Relaxed structures from a DFT study of HCOOH adsorbed on bare Cu(100)

They can include metastable forms and reference structures, such as a clean host or a free molecule. Learned potentials proposed many of the starting structures, and made any amorphous part.

A slab (CCu64H2O2), relaxed in r2SCAN+rVV10 with the first 32 atoms held:
69
Lattice="10.07 0 0 0 10.07 0 0 0 22" pbc="T T F"
Cu 1.259 1.259 5
Cu 3.776 1.259 5
Cu 6.294 1.259 5
Cu 8.811 1.259 5
Cu 1.259 3.776 5
Cu 3.776 3.776 5
Cu 6.294 3.776 5
Cu 8.811 3.776 5
Cu 1.259 6.294 5
Cu 3.776 6.294 5
Cu 6.294 6.294 5
Cu 8.811 6.294 5
Cu 1.259 8.811 5
Cu 3.776 8.811 5
Cu 6.294 8.811 5
Cu 8.811 8.811 5
Cu 0 0 6.78
Cu 2.518 0 6.78
Cu 5.035 0 6.78
Cu 7.553 0 6.78
Cu 0 2.518 6.78
Cu 2.518 2.518 6.78
Cu 5.035 2.518 6.78
Cu 7.553 2.518 6.78
Cu 0 5.035 6.78
Cu 2.518 5.035 6.78
Cu 5.035 5.035 6.78
Cu 7.553 5.035 6.78
Cu 0 7.553 6.78
Cu 2.518 7.553 6.78
Cu 5.035 7.553 6.78
Cu 7.553 7.553 6.78
Cu 1.272 1.272 8.6
Cu 3.762 1.271 8.597
Cu 6.292 1.256 8.569
Cu 8.813 1.256 8.571
Cu 1.27 3.762 8.597
Cu 3.761 3.761 8.588
Cu 6.297 3.78 8.563
Cu 8.813 3.781 8.57
Cu 1.256 6.292 8.569
Cu 3.781 6.297 8.563
Cu 6.298 6.298 8.572
Cu 8.809 6.296 8.574
Cu 1.256 8.813 8.571
Cu 3.781 8.813 8.57
Cu 6.296 8.809 8.574
Cu 8.808 8.808 8.572
Cu 5.038 0.002 10.305
Cu 7.552 0.003 10.309
Cu 5.064 2.527 10.302
Cu 7.549 2.518 10.308
Cu 10.034 2.52 10.306
Cu 0.002 5.039 10.305
Cu 5.032 5.033 10.296
Cu 7.551 5.033 10.311
Cu 2.527 5.065 10.3
Cu 2.518 7.549 10.308
Cu 0.003 7.552 10.309
Cu 5.032 7.551 10.311
Cu 7.553 7.553 10.316
Cu 2.52 10.035 10.305
Cu 10.065 10.065 10.302
Cu 2.53 2.531 10.434
H 3.941 3.989 12.303
O 2.285 2.301 12.489
O 3.759 3.824 13.269
C 2.846 2.895 13.396
H 2.618 2.688 14.447

A slab (CCu64H2O2), relaxed in r2SCAN+rVV10 with the first 32 atoms held:
69
Lattice="10.07 0 0 0 10.07 0 0 0 22" pbc="T T F"
Cu 1.259 1.259 5
Cu 3.776 1.259 5
Cu 6.294 1.259 5
Cu 8.811 1.259 5
Cu 1.259 3.776 5
Cu 3.776 3.776 5
Cu 6.294 3.776 5
Cu 8.811 3.776 5
Cu 1.259 6.294 5
Cu 3.776 6.294 5
Cu 6.294 6.294 5
Cu 8.811 6.294 5
Cu 1.259 8.811 5
Cu 3.776 8.811 5
Cu 6.294 8.811 5
Cu 8.811 8.811 5
Cu 0 0 6.78
Cu 2.518 0 6.78
Cu 5.035 0 6.78
Cu 7.553 0 6.78
Cu 0 2.518 6.78
Cu 2.518 2.518 6.78
Cu 5.035 2.518 6.78
Cu 7.553 2.518 6.78
Cu 0 5.035 6.78
Cu 2.518 5.035 6.78
Cu 5.035 5.035 6.78
Cu 7.553 5.035 6.78
Cu 0 7.553 6.78
Cu 2.518 7.553 6.78
Cu 5.035 7.553 6.78
Cu 7.553 7.553 6.78
Cu 1.255 1.263 8.572
Cu 3.774 1.258 8.571
Cu 6.298 1.257 8.57
Cu 8.813 1.261 8.574
Cu 1.257 3.774 8.574
Cu 3.773 3.779 8.569
Cu 6.298 3.774 8.563
Cu 8.815 3.773 8.572
Cu 1.261 6.29 8.57
Cu 3.788 6.309 8.597
Cu 6.278 6.31 8.588
Cu 8.814 6.29 8.563
Cu 1.26 8.814 8.571
Cu 3.789 8.799 8.6
Cu 6.279 8.8 8.597
Cu 8.809 8.814 8.569
Cu 2.512 0.006 10.301
Cu 5.038 0.036 10.305
Cu 0.001 2.517 10.316
Cu 2.52 2.518 10.309
Cu 5.036 2.521 10.308
Cu 7.55 2.52 10.31
Cu 2.519 5.032 10.305
Cu 5.045 5.007 10.301
Cu 7.55 5.038 10.296
Cu 10.068 5.038 10.31
Cu 2.482 7.55 10.305
Cu 7.581 7.543 10.301
Cu 10.067 7.552 10.308
Cu 0 10.068 10.309
Cu 7.556 10.068 10.305
Cu 5.048 7.54 10.435
H 6.472 6.102 12.307
O 4.803 7.777 12.489
O 6.295 6.272 13.272
C 5.375 7.195 13.397
H 5.152 7.409 14.447

A slab (CCu64H2O2), relaxed in r2SCAN+rVV10 with the first 32 atoms held:
69
Lattice="10.07 0 0 0 10.07 0 0 0 22" pbc="T T F"
Cu 1.259 1.259 5
Cu 3.776 1.259 5
Cu 6.294 1.259 5
Cu 8.811 1.259 5
Cu 1.259 3.776 5
Cu 3.776 3.776 5
Cu 6.294 3.776 5
Cu 8.811 3.776 5
Cu 1.259 6.294 5
Cu 3.776 6.294 5
Cu 6.294 6.294 5
Cu 8.811 6.294 5
Cu 1.259 8.811 5
Cu 3.776 8.811 5
Cu 6.294 8.811 5
Cu 8.811 8.811 5
Cu 0 0 6.78
Cu 2.518 0 6.78
Cu 5.035 0 6.78
Cu 7.553 0 6.78
Cu 0 2.518 6.78
Cu 2.518 2.518 6.78
Cu 5.035 2.518 6.78
Cu 7.553 2.518 6.78
Cu 0 5.035 6.78
Cu 2.518 5.035 6.78
Cu 5.035 5.035 6.78
Cu 7.553 5.035 6.78
Cu 0 7.553 6.78
Cu 2.518 7.553 6.78
Cu 5.035 7.553 6.78
Cu 7.553 7.553 6.78
Cu 1.263 1.255 8.572
Cu 3.775 1.257 8.574
Cu 6.29 1.261 8.57
Cu 8.814 1.26 8.571
Cu 1.258 3.774 8.571
Cu 3.779 3.774 8.569
Cu 6.309 3.788 8.597
Cu 8.799 3.789 8.6
Cu 1.258 6.298 8.57
Cu 3.774 6.298 8.563
Cu 6.31 6.278 8.588
Cu 8.8 6.279 8.596
Cu 1.261 8.814 8.574
Cu 3.773 8.815 8.572
Cu 6.29 8.814 8.563
Cu 8.815 8.81 8.569
Cu 2.517 0.001 10.316
Cu 10.068 0 10.309
Cu 0.006 2.512 10.301
Cu 2.518 2.52 10.309
Cu 5.032 2.519 10.305
Cu 7.55 2.482 10.305
Cu 0.037 5.038 10.305
Cu 2.522 5.036 10.308
Cu 5.007 5.045 10.301
Cu 2.52 7.55 10.31
Cu 5.038 7.55 10.296
Cu 7.543 7.582 10.3
Cu 10.069 7.556 10.305
Cu 5.038 10.068 10.31
Cu 7.552 10.067 10.308
Cu 7.54 5.048 10.434
H 6.119 6.489 12.306
O 7.786 4.811 12.488
O 6.295 6.316 13.271
C 7.214 5.393 13.396
H 7.435 5.177 14.447

A slab (CCu64H2O2), relaxed in rev-vdW-DF2 with the first 32 atoms held:
69
Lattice="10.204 0 0 0 10.204 0 0 0 22.2926" pbc="T T F"
Cu 1.276 1.276 5.067
Cu 3.826 1.276 5.067
Cu 6.378 1.276 5.067
Cu 8.928 1.276 5.067
Cu 1.276 3.826 5.067
Cu 3.826 3.826 5.067
Cu 6.378 3.826 5.067
Cu 8.928 3.826 5.067
Cu 1.276 6.378 5.067
Cu 3.826 6.378 5.067
Cu 6.378 6.378 5.067
Cu 8.928 6.378 5.067
Cu 1.276 8.928 5.067
Cu 3.826 8.928 5.067
Cu 6.378 8.928 5.067
Cu 8.928 8.928 5.067
Cu 0 0 6.87
Cu 2.551 0 6.87
Cu 5.102 0 6.87
Cu 7.653 0 6.87
Cu 0 2.551 6.87
Cu 2.551 2.551 6.87
Cu 5.102 2.551 6.87
Cu 7.653 2.551 6.87
Cu 0 5.102 6.87
Cu 2.551 5.102 6.87
Cu 5.102 5.102 6.87
Cu 7.653 5.102 6.87
Cu 0 7.653 6.87
Cu 2.551 7.653 6.87
Cu 5.102 7.653 6.87
Cu 7.653 7.653 6.87
Cu 1.289 1.29 8.709
Cu 3.812 1.288 8.707
Cu 6.376 1.272 8.678
Cu 8.93 1.273 8.68
Cu 1.288 3.812 8.706
Cu 3.811 3.811 8.698
Cu 6.38 3.831 8.672
Cu 8.93 3.832 8.679
Cu 1.272 6.376 8.678
Cu 3.831 6.381 8.672
Cu 6.381 6.381 8.681
Cu 8.927 6.38 8.684
Cu 1.273 8.93 8.68
Cu 3.832 8.93 8.679
Cu 6.38 8.927 8.684
Cu 8.925 8.926 8.682
Cu 5.105 0.003 10.439
Cu 7.653 0.002 10.443
Cu 5.131 2.561 10.432
Cu 7.649 2.552 10.44
Cu 10.168 2.554 10.435
Cu 0.002 5.105 10.439
Cu 2.56 5.131 10.431
Cu 5.099 5.1 10.429
Cu 7.651 5.1 10.443
Cu 2.552 7.65 10.44
Cu 0.002 7.653 10.443
Cu 5.1 7.651 10.443
Cu 7.653 7.653 10.448
Cu 2.554 10.169 10.435
Cu 10.2 10.2 10.436
Cu 2.562 2.563 10.569
H 4.004 4.047 12.459
O 2.336 2.345 12.671
O 3.829 3.882 13.436
C 2.911 2.947 13.574
H 2.694 2.744 14.637

A slab (CCu64H2O2), relaxed in vdW-DF2 with the first 32 atoms held:
69
Lattice="10.6168 0 0 0 10.6168 0 0 0 23.1946" pbc="T T F"
Cu 1.327 1.327 5.271
Cu 3.981 1.327 5.271
Cu 6.636 1.327 5.271
Cu 9.289 1.327 5.271
Cu 1.327 3.981 5.271
Cu 3.981 3.981 5.271
Cu 6.636 3.981 5.271
Cu 9.289 3.981 5.271
Cu 1.327 6.636 5.271
Cu 3.981 6.636 5.271
Cu 6.636 6.636 5.271
Cu 9.289 6.636 5.271
Cu 1.327 9.289 5.271
Cu 3.981 9.289 5.271
Cu 6.636 9.289 5.271
Cu 9.289 9.289 5.271
Cu 0 0 7.148
Cu 2.655 0 7.148
Cu 5.308 0 7.148
Cu 7.963 0 7.148
Cu 0 2.655 7.148
Cu 2.655 2.655 7.148
Cu 5.308 2.655 7.148
Cu 7.963 2.655 7.148
Cu 0 5.308 7.148
Cu 2.655 5.308 7.148
Cu 5.308 5.308 7.148
Cu 7.963 5.308 7.148
Cu 0 7.963 7.148
Cu 2.655 7.963 7.148
Cu 5.308 7.963 7.148
Cu 7.963 7.963 7.148
Cu 6.635 1.323 9.024
Cu 9.29 1.323 9.026
Cu 3.966 3.966 9.047
Cu 6.638 3.987 9.02
Cu 9.29 3.987 9.026
Cu 1.323 6.635 9.024
Cu 3.987 6.639 9.02
Cu 6.638 6.638 9.03
Cu 9.287 6.638 9.032
Cu 1.323 9.291 9.026
Cu 3.987 9.29 9.026
Cu 6.638 9.287 9.032
Cu 9.287 9.287 9.031
Cu 1.342 1.342 9.06
Cu 3.966 1.34 9.056
Cu 1.339 3.966 9.056
Cu 5.311 0.002 10.849
Cu 5.342 2.662 10.839
Cu 10.576 2.657 10.841
Cu 0.001 5.311 10.848
Cu 2.661 5.344 10.837
Cu 5.303 5.304 10.847
Cu 2.657 10.577 10.841
Cu 10.614 10.614 10.846
Cu 7.962 0.002 10.852
Cu 7.959 2.655 10.851
Cu 7.96 5.307 10.853
Cu 0.001 7.962 10.852
Cu 2.655 7.96 10.851
Cu 5.307 7.96 10.853
Cu 7.963 7.963 10.858
Cu 2.665 2.665 10.961
H 4.178 4.174 13.077
O 2.462 2.484 13.24
O 3.986 4.002 14.035
C 3.034 3.065 14.154
H 2.816 2.87 15.208
